With r²SCAN, we obtain for ZnMgScLa in #99 a mean Bader basin volume (La) of 28.6 Å³, a mean Bader basin volume (Sc) of 15.5 Å³, a mean Bader basin volume (Mg) of 24.6 Å³ and a mean Bader basin volume (Zn) of 30.1 Å³. Calculations on FeCuFrF6 in #1 with r2SCAN+U yield a nearest neighbours (Cu–F) of 1.89 Å, a nearest neighbours (Fe–F) of 1.91 Å and a nearest neighbours (Fr–F) of 3.09 Å. With r²SCAN, we obtain for Ga2PtRh3 in #26 an interband ε2 (3 eV) of 13 and an interband ε2 (5 eV) of 6.8. Calculations on CoSeCl in #11 with r2SCAN with spin–orbit coupling yield a valence spin splitting of 0.00 meV, a valence spin splitting coefficient α of 0.00 eV Å, a conduction spin splitting of 0.00 meV and a conduction spin splitting coefficient α of 0.00 eV Å. Calculations on NpEuO4 in #15 with r²SCAN yield an energy above hull of 0.0 meV/atom, a cohesive energy of 6.37 eV/atom, a density of 9.31 g/cm³ and a formation energy with spin-orbit coupling of -3.416 eV/atom. With r2SCAN+rVV10, we obtain for Bi2CaTe4 in #166 a field gradient Vzz (Ca) of -0.31 ×10²¹ V/m², a field gradient's asymmetry (Ca) of 0.00, a quadrupole coupling size (Ca) of 0.310 MHz, a highest NQR line (Ca) of 0.066 MHz, a field gradient Vzz (Bi) of 3.83 ×10²¹ V/m² and a field gradient's asymmetry (Bi) of 0.00. With r²SCAN, we obtain for InCoTi in #189 a mean Bader charge (Ti) of 1.27 e, a mean Bader charge (Co) of -0.99 e and a mean Bader charge (In) of -0.29 e. With r²SCAN, we obtain for EuHf(BO3)2 in R-3 a mean electron mass of 1.30 electron masses.